First-principles data

Se (C2/m) was studied in rVV10, where its density equals 4.548 g cm⁻³, its average nearest-neighbor distance equals 2.317 Å, its lattice parameter a equals 7.505 Å, its b equals 3.903 Å, its c lattice constant equals 4.888 Å and its interaxial angle β in the conventional cell equals 126.3 degrees. When Se (grey, P3121) is measured, the density is 4.8 g/cm³ (298 K).